Simulation summary

[optB88-vdW//rev-vdW-DF2] Ru(10-11) bearing a Cp adlayer, A = 0.93 nm² (remark: not checked against measurements): E_f per adsorbate at 1.1 nm⁻² (average, referenced to CH4(g) and H2(g)) = 3.47 eV, E_f per adsorbate at 2.2 nm⁻² (average, referenced to CH4(g) and H2(g)) = 3.52 eV, E_f per adsorbate at 3.2 nm⁻² (average, referenced to CH4(g) and H2(g)) = 3.77 eV
[RPBE//rev-vdW-DF2] an adlayer of atomic F on Al-terminated γ-TiAl(110), 1.37 nm² cell (remark: not checked against measurements; the surface itself rearranges; may be far too high, as forms that rebuild the surface were set aside): mean reaction energy per adsorbate for forming the adlayer from F2(g), at 23.4 nm⁻² = -4.03 eV
[r2SCAN+rVV10//rev-vdW-DF2] N(CH3)2/CoSi2(111) adlayer system with Si termination, A = 1.12 nm² (remark: not checked against measurements): integral formation energy per adsorbate at 0.9 nm⁻² coverage, vs. CH4(g), NH3(g) and H2(g) = 1.00 eV, integral formation energy per adsorbate at 1.8 nm⁻² coverage, vs. CH4(g), NH3(g) and H2(g) = 1.05 eV, integral formation energy per adsorbate at 2.7 nm⁻² coverage, vs. CH4(g), NH3(g) and H2(g) = 1.09 eV, integral formation energy per adsorbate at 3.6 nm⁻² coverage, vs. CH4(g), NH3(g) and H2(g) = 1.13 eV, integral formation energy per adsorbate at 4.5 nm⁻² coverage, vs. CH4(g), NH3(g) and H2(g) = 1.31 eV, integral formation energy per adsorbate at 5.4 nm⁻² coverage, vs. CH4(g), NH3(g) and H2(g) = 1.55 eV
[optB88-vdW//rev-vdW-DF2] carbon adatom layer on the silicon-terminated NbSi2(10-12) surface, A = 1.53 nm² (remark: not checked against measurements): E_f per adsorbate at 0.7 nm⁻² (average, referenced to CH4(g) and H2(g)) = 1.73 eV
[rev-vdW-DF2] an adlayer of NH2 on Al/Co-terminated CoAl(110), 0.91 nm² cell (remark: not checked against measurements): E_f per adsorbate at 1.1 nm⁻² (average, referenced to NH3(g) and H2(g)) = -0.62 eV, E_f per adsorbate at 4.4 nm⁻² (average, referenced to NH3(g) and H2(g)) = -0.57 eV, E_f per adsorbate at 8.8 nm⁻² (average, referenced to NH3(g) and H2(g)) = -0.51 eV, E_f per adsorbate at 9.9 nm⁻² (average, referenced to NH3(g) and H2(g)) = -0.40 eV, E_f per adsorbate at 11.0 nm⁻² (average, referenced to NH3(g) and H2(g)) = -0.30 eV, E_f per adsorbate at 13.2 nm⁻² (average, referenced to NH3(g) and H2(g)) = -0.08 eV
[rev-vdW-DF2] an adlayer of CN on Cu(111), 0.9 nm² cell (remark: a forced packing, past saturation): integral formation energy per adsorbate at 14.4 nm⁻² coverage, vs. CH4(g), NH3(g) and H2(g) = 4.06 eV
[r2SCAN+rVV10//rev-vdW-DF2] CH3CH(CH3)O on TiN(100) with mixed N/Ti termination, A = 1.07 nm² (remark: not checked against measurements; a forced packing, past saturation): integral formation energy per adsorbate at 7.5 nm⁻² coverage, vs. CH4(g), H2O(g) and H2(g) = 2.02 eV
[optB88-vdW//rev-vdW-DF2] SiF on CoSi(100) with mixed Co/Si termination, A = 1.17 nm² (remark: not checked against measurements): integral formation energy per adsorbate at 11.9 nm⁻² coverage, vs. HF(g), SiH4(g) and H2(g) = -1.55 eV, integral formation energy per adsorbate at 12.8 nm⁻² coverage, vs. HF(g), SiH4(g) and H2(g) = -1.45 eV, integral formation energy per adsorbate at 15.4 nm⁻² coverage, vs. HF(g), SiH4(g) and H2(g) = -1.16 eV
[optB88-vdW//rev-vdW-DF2] an adlayer of Cp on Al/Ir-terminated IrAl(110), 1.02 nm² cell (remark: not checked against measurements; lies above a mixture of thinner and denser layers in rev-vdW-DF2): E_f per adsorbate at 2.9 nm⁻² (average, referenced to CH4(g) and H2(g)) = 5.04 eV
[r2SCAN+rVV10//rev-vdW-DF2] atomic N adsorbed on Ni-terminated δ-Ni2Si(100) (axes b < a < c), A = 1.05 nm² (remark: not checked against measurements; the surface itself rearranges; at best metastable in rev-vdW-DF2; may be far too high, as forms that rebuild the surface were set aside): mean reaction energy per adsorbate for forming the adlayer from N2(g), at 11.5 nm⁻² = 0.63 eV
[optB88-vdW//rev-vdW-DF2] CN/NiSi2(111) adlayer system with Si termination, A = 1.15 nm² (remark: not checked against measurements; the surface itself rearranges; at best metastable in rev-vdW-DF2; lies above a mixture of thinner and denser layers in rev-vdW-DF2; may be far too high, as forms that rebuild the surface were set aside): integral formation energy per adsorbate at 13.0 nm⁻² coverage, vs. CH4(g), NH3(g) and H2(g) = 2.87 eV, integral formation energy per adsorbate at 13.9 nm⁻² coverage, vs. CH4(g), NH3(g) and H2(g) = 2.86 eV
[rev-vdW-DF2] an adlayer of atomic I on Ni/Si-terminated NiSi(111), 1.16 nm² cell (remark: not checked against measurements; at best metastable in rev-vdW-DF2): mean reaction energy per adsorbate for forming the adlayer from I2(g), at 8.6 nm⁻² = -0.92 eV
[optB88-vdW//rev-vdW-DF2] an adlayer of atomic P on Ir(111), 1.03 nm² cell: E_f per adsorbate at 13.6 nm⁻² (average, referenced to PH3(g) and H2(g)) = -1.12 eV, E_f per adsorbate at 15.5 nm⁻² (average, referenced to PH3(g) and H2(g)) = -0.91 eV, E_f per adsorbate at 17.4 nm⁻² (average, referenced to PH3(g) and H2(g)) = -0.69 eV
[r2SCAN+rVV10//rev-vdW-DF2] adlayer of Me-amd on Al-terminated θ-CuAl2(001), 1.46 nm² cell, Me-amd: N,N'-dimethylacetamidinate (remark: not checked against measurements; the surface itself rearranges; at best metastable in rev-vdW-DF2; may be far too high, as forms that rebuild the surface were set aside): integral formation energy per adsorbate at 4.8 nm⁻² coverage, vs. CH4(g), NH3(g) and H2(g) = 4.45 eV
[r2SCAN+rVV10//rev-vdW-DF2] adlayer of Cp on Si-terminated tetragonal MoSi2(112), A = 1.65 nm² (remark: not checked against measurements): E_f per adsorbate at 4.2 nm⁻² (average, referenced to CH4(g) and H2(g)) = 6.05 eV, E_f per adsorbate at 4.8 nm⁻² (average, referenced to CH4(g) and H2(g)) = 6.21 eV
[rev-vdW-DF2] adsorbed CH3O on Si-terminated IrSi(011), with lattice axes ordered b < a < c, A = 1.57 nm² (remark: not checked against measurements; the surface itself rearranges): integral formation energy per adsorbate at 6.4 nm⁻² coverage, vs. CH4(g), H2O(g) and H2(g) = 0.03 eV, integral formation energy per adsorbate at 7.6 nm⁻² coverage, vs. CH4(g), H2O(g) and H2(g) = 0.22 eV, integral formation energy per adsorbate at 8.9 nm⁻² coverage, vs. CH4(g), H2O(g) and H2(g) = 0.37 eV, integral formation energy per adsorbate at 10.2 nm⁻² coverage, vs. CH4(g), H2O(g) and H2(g) = 0.52 eV